1. hexagonal boron nitride, Al at an interstitial site: hybrid DFT (HSE06) distance from the Al atom to its nearest neighbour, N (charge +3) 2.08 Å, distance from the Al atom to its nearest neighbour, N (charge +1) 2.53 Å, distance from the Al atom to its nearest neighbour, N (charge 0) 2.14 Å, distance from the Al atom to its nearest neighbour, B (charge -1) 2.01 Å
2. hydroxylated monoclinic HfO2(-111) surface (2.3 terminal OH/nm², 2.3 bridging OH/nm²), surface O atom (bonded to 2 H and Hf; 0.5 Å above the adsorbate-free surface's top heavy atom) beside intact adsorbed CoCp(CO)2, coverage 0.76 × 10¹⁴ cm⁻²: r2SCAN on r2SCAN+rVV10 geometries (remark: a bond of the surface opens; less sure, as electrons probably drifted into a level that the hole pulls down) Bader charge of O (with the core hole, counting its charge) -0.99 e
3. m-zirconium dioxide, defect pair of Zr-site Mg and an O-site vacancy, most stable configuration of each charge state: hybrid DFT (HSE06) (remark: the supercell may bias an open shell's anisotropy; not checked against measurements) slope of the formation energy with tensile biaxial strain in the (001) plane (charge -1, Fermi level at the valence band top) -17 meV/%, slope of the formation energy with tensile strain under uniaxial stress along [100] (charge -1, Fermi level at the valence band top) -41 meV/%
4. protonation of adsorbed acac by HCOOH* to form Hacac* and HCOO* on Ru(10-15), Hacac: acetylacetone (enol), acac: acetylacetonate: r2SCAN+rVV10//rev-vdW-DF2 (remark: the same calculation in rev-vdW-DF2 missed its lab check; the barrier may be too low, as DFT didn't follow the whole path) activation barrier from the separately adsorbed reactants 0.39 eV
5. amorphous InGaZnO4 with a low mass density of 4.75 g cm⁻³, Zn atom (bonded to 3 O; 3.38 Å from the defect) at an O vacancy holding one H (charge -1; as H on metal; the missing O was bonded to 3 In; nearest metals In at 2.0 Å, In at 2.2 Å, In at 2.3 Å, Ga at 3.2 Å and Zn at 3.6 Å): DFT (r2SCAN) (remark: such values missed their lab check; a learned potential made the glass; it may ionize in a larger cell; metals trap two of the electrons, and in HSE06 such forms are almost never as stable as charge +1) quadrupole coupling C_Q of ⁶⁷Zn 50.8 MHz, field-gradient asymmetry η 0.65
6. bare Pt(111) slab, reaction MoCp2H2 → C10H11Mo* + H* (by C-H scission; MoCp2H2 = bis(cyclopentadienyl)dihydridomolybdenum), slab cell with a surface area of 1.07 nm²: r2SCAN+rVV10 (remark: this method missed its lab check on barriers; its electronic state is in doubt) transition-state energy (relative to the separated reactants) -2.58 eV
7. gas-phase dissociation Sc(OMe)2⁺ → Sc(OMe) + OCH3⁺ (rearranged): ωB97M-V//ωB97X-D3(BJ) (remark: not checked against measurements) dissociation energy at 0 K 5.98 eV
8. step H2* + Cl* → HCl* + H* on Rh(111) with a preadsorbed Cl coverage of 4.0 nm⁻², lateral cell area: 1.01 nm²: rev-vdW-DF2 (remark: a stray imaginary mode, so a lower structure may lie near; DFT didn't follow the whole path) H-H distance in the transition state (breaking bond) 0.75 Å, H-Cl distance in the transition state (forming bond) 3.96 Å, magnitude of the transition state's imaginary frequency (rigid slab) 148 cm-1, net Bader charge on the adsorbate in the transition state -0.38 e, zero-point correction to the forward barrier -0.08 eV
9. Ir(CO)2 adspecies on the Si-terminated (011) surface of IrSi (cell axes b < a < c): rev-vdW-DF2 (remark: this method missed its lab check) formation energy (against Ir(s), CH4(g), H2O(g) and H2(g)) 2.20 eV
10. isolated Mo adatom on F-covered Si(111) (F bound 1:1 to the top-layer Si atoms): rev-vdW-DF2 (remark: the same calculation in r2SCAN+rVV10 missed its lab check on metal adatoms; the adatom is metastable, as it's lower once it enters or rearranges the surface; functionals disagree on its spin; an idealized termination) adsorption energy from the free atom (negative if bound) -2.682 eV
11. a-HfO2/1L-MoS2 heterostructure, O atom (bonded to 5 Hf at 2.13 to 2.79 Å; 2.3 Å from the defect's centre; 6.1 Å into the amorphous HfO2 from the interface) at an O vacancy (charge +2; 6.1 Å into the amorphous HfO2 from the interface) in a stack: PBEsol ΔSCF on HSE06+D3(BJ) geometries (remark: atoms' shifts narrowly missed their lab check; one small model of the interface; includes a wider rearrangement of the stack) core-level O 1s binding-energy shift (relative to the same atom without the defect) 0.40 eV, initial-state part of the O 1s shift (relative to the same atom without the defect) 0.52 eV, final-state (screening) part of the O 1s shift (relative to the same atom without the defect) -0.12 eV
12. the gas-phase dissociation TiF4(PMe3) → TiF3(PMe3) + F: B2GP-PLYP-D3(BJ)//ωB97X-D3(BJ) (remark: not checked against measurements) bond dissociation energy at 0 K 5.33 eV
13. gas-phase dissociative electron attachment e⁻ + RhCp(C2H4)(CO) → Rh(C2H4)(CO) + Cp⁻: r2SCAN-D4//ωB97X-D3(BJ) (remark: not checked against measurements) thermochemical threshold energy at 0 K 1.90 eV
14. Ga2O3 with an amorphous structure, O atom (neighbours Ga at 1.84 Å (which has 4 O), Ga at 1.95 Å (5 O), Ga at 1.99 Å (6 O)), undefected host, quenched structure no. 1: r2SCAN ΔSCF (remark: not checked against measurements; a learned potential made the glass) core-level O 1s binding-energy shift (relative to its element's mean in the defect-free film) -0.35 eV
15. the gas-phase insertion TiCpCl3 + SiCl2 → Ti(SiCl3)CpCl2: transition-state theory with Eckart tunneling on ωB97M-V//ωB97X-D3(BJ) (remark: this method missed its lab check on rates; overstated, as the saddle lies below the reactants; may be far slower at low pressure) log10 of the reaction probability per collision (100 °C, high-pressure limit) -5.2, log10 of the reaction probability per collision (200 °C, high-pressure limit) -5.6, log10 of the reaction probability per collision (300 °C, high-pressure limit) -5.8, log10 of the reaction probability per collision (400 °C, high-pressure limit) -5.9
16. cobalt disilicide, (331) surface, fluorite structure, unreconstructed, vicinal to (111), terraces terminated by a complete Si-Co-Si trilayer, second most stable edge termination in PBEsol at mid-range chemical potentials, lowest-coordinated atom 4-fold Si, Si excess of 1 per period relative to bulk plus terraces: RPBE on rescaled PBEsol geometries (remark: not checked against measurements) surface energy (chemical potentials midway between the pure elements' limits) 1.8 J/m2
17. an isolated pair of neutral P and K atoms, lowest electronic state found, relative to the separate atoms: scalar-relativistic Hartree-Fock (remark: not checked against measurements) interaction energy (1 Å apart) 87.76 eV, interaction energy (1.1 Å apart) 57.76 eV, interaction energy (1.2 Å apart) 38.46 eV, interaction energy (1.3 Å apart) 26.18 eV, interaction energy (1.4 Å apart) 18.34 eV, interaction energy (1.5 Å apart) 13.27 eV
18. gas-phase dissociation Zr(vinyl)Cl3⁺ → ZrCl3⁺ + C2H3: ωB97M-V//ωB97X-D3(BJ) (remark: not checked against measurements) dissociation energy at 0 K 1.86 eV
19. an isolated pair of neutral Cl and Ba atoms, lowest electronic state found, the interaction energy over the bare nuclei's repulsion: scalar-relativistic r2SCAN (remark: not checked against measurements) screening function (1.2 Å apart) 0.00720, screening function (1.3 Å apart) 0.00531, screening function (1.4 Å apart) 0.00386, screening function (1.5 Å apart) 0.00276, screening function (1.6 Å apart) 0.00188, screening function (1.8 Å apart) 0.000673
20. gaseous MoCl2(CO)2, name: dicarbonyldichloromolybdenum: ωB97X-D3(BJ) Hirshfeld charge on the Mo atom 0.52 e, Hirshfeld charge on each Cl atom -0.23 e, Hirshfeld charge on each carbonyl ligand -0.03 e, Hirshfeld spin population on the Mo atom 1.25, Hirshfeld spin population on each Cl atom 0.17, Hirshfeld spin population on each carbonyl ligand 0.20
21. tungsten disilicide (I4/mmm), disorder due to antisite defects, long-range order parameter S = 0.50, with 1 fully ordered and 0 fully disordered: r2SCAN on PBEsol geometries (remark: the lattice partly rebuilt itself on relaxing; a cell changed shape, which a film might not allow) rough share of the projected density of states at the Fermi level (on W) 79 %, rough share of the projected density of states at the Fermi level (on Si) 21 %
22. reaction Rh(SiH3)(CO)3(g) + e⁻ → Rh(SiH3)(CO)2⁻(g) + CO(g): B2GP-PLYP-D3(BJ)//ωB97X-D3(BJ) (remark: not checked against measurements) thermochemical threshold energy at 0 K -0.23 eV
23. wurtzite CoO(0001) with 5.7 bridging OH per nm² (a model of cobalt's native oxide), reaction O-H* + Ru(EtCp)2 → O-Ru(EtCp)* + EtCpH (Ru(EtCp)2 = bis(ethylcyclopentadienyl)ruthenium) at a full inhibitor layer of acetylacetone (enol) (bound by Hacac + OH* → C5H7O2* + H2O; 2.8 per nm²), less one molecule per cell,, 1.40 nm² cell: rev-vdW-DF2//r2SCAN+rVV10 (remark: not checked against measurements; other bonds change too; this method nearly closes the oxide's gap) reaction energy (from the separated reactants to the adsorbed products) 1.24 eV
24. alpha-aluminum oxide, Al-site Cu, charge 0, spin 1, about C3 symmetry, nucleus: Cu with 6 O at 1.93 to 2.00 Å, part of the defect and with the most spin: hybrid DFT (HSE06) net spin on the atom (in its Voronoi cell) 1.078 electrons, net s spin on the atom (in its PAW sphere) -0.008 electrons, net p spin on the atom (in its PAW sphere) -0.013 electrons, net d spin on the atom (in its PAW sphere) 1.105 electrons
25. Si4O5N2 layer on the (001) surface of silicon, N atom (bonded to 3 Si at 1.73 to 1.77 Å; 4.1 Å into the amorphous Si4O5N2 from the interface) in a stack: HSE06 ΔSCF (remark: atoms' shifts narrowly missed their lab check; one small model of the interface) core-level N 1s binding-energy shift (relative to the mean line inside the amorphous Si4O5N2) 0.32 eV
26. NO adlayer on the Al/Co-terminated CoAl(110) surface, lateral cell area: 0.91 nm²: optB88-vdW//rev-vdW-DF2 (remark: not checked against measurements; lies above a mixture of thinner and denser layers in rev-vdW-DF2) mean adsorption energy per adsorbate (negative if bound) (11.0 per nm²) -2.09 eV, mean adsorption energy per adsorbate (negative if bound) (16.5 per nm²) -1.52 eV
27. an isolated pair of neutral Al and P atoms, lowest electronic state found, head-on collision, by centre-of-mass energy: scalar-relativistic CCSD(T) (remark: not checked against measurements) distance of closest approach (at 1000 eV) 0.3913 Å, distance of closest approach (at 3000 eV) 0.2381 Å
28. gas-phase dissociation MoOCl(OtBu) → MoOCl + OtBu: r2SCAN-D4//ωB97X-D3(BJ) (remark: not checked against measurements) bond dissociation energy at 0 K 4.18 eV
29. Ti adatom on free-standing 1H-MoSe2 monolayer with a MoSe_3 vacancy cut from the upper face, one Mo removed with three of its Se neighbours: rev-vdW-DF2 on r2SCAN+rVV10 geometries (remark: the same calculation in r2SCAN+rVV10 missed its lab check) binding energy (at its deepest site, against the free atom, positive if bound) 7.00 eV, energy relative to the free atom (at the transition state for passing through) -6.00 eV, energy relative to an adatom on the pristine sheet (at its deepest site) -4.83 eV, energy relative to an adatom on the pristine sheet (at the transition state for passing through) -3.83 eV
30. gallium zinc oxide (amorphous, 2 Ga per 1 Zn), Zn atom (bonded to 4 O; 2.79 Å from the defect) at an O vacancy holding two H (charge 0; as two H on metals; the missing O was bonded to 3 Ga; nearest metals Ga at 1.9 Å, Ga at 2.0 Å, Ga at 2.4 Å, Ga at 3.3 Å and Ga at 3.4 Å): DFT (r2SCAN) (remark: not checked against measurements; a learned potential made the glass; with the core hole its sign may differ) initial-state Zn 1s binding-energy shift (relative to its element's mean in the defect-free film) 0.10 eV, initial-state Zn 1s binding-energy shift (relative to the same atom without the defect) -0.09 eV
31. conversion of Si(OH)2(CH3)(OSiH3) and NH2OH to Si(OH)2(CH3)(ONH2) and SiH3(OH) in an aqueous medium, 1 mol dm⁻³ in pure water, undissociated forms, no explicit solvent: DLPNO-CCSD(T)/CBS//B3LYP-D4 plus ωB97M-V/SMD solvation (remark: checked against only a few measurements) Gibbs energy of reaction at 25 °C 19.3 kJ/mol
32. tetragonal-phase (P4mm) BaTiO3(001) with RuO2-terminated SrRuO3(001) top and bottom contacts shorted together, 17 cation planes thick, ending in BaO, cubic perovskite SrRuO3 strained to fit the film, abrupt single-domain model, with Ca in place of all the outermost cations at its top interface, at the top electrode: r2SCAN+rVV10 (remark: this method missed its lab check; sensitive to spin; a band edge is near the Fermi level in r2SCAN+rVV10, so carriers may spill into the film; includes any change in the interface's bonding) change in the electron barrier on polarization switching (pointing away from the electrode minus toward it) 0.71 eV, change in the electron barrier on polarization switching (pointing away from the electrode minus toward it, scaled to a thick film) 1.12 eV, effective screening length 0.144 Å